Mo-doped ZnO (P63mc, 6.25% of Zn sites substituted, 2.6×10²¹ cm⁻³), neutral dopants in periodic images, cell of undoped host at r2SCAN, C_s, no SOC
functional: TASK on r²SCAN geometries
remark: not checked against measurements; another form is close in energy, and other methods may prefer it; dopant states pin the Fermi level, so the carrier count is an estimate
atom-projected weight of Mo at the conduction band edge E_C: 20 %
energy of the minority-spin conduction band edge relative to the majority-spin edge: 0.240 eV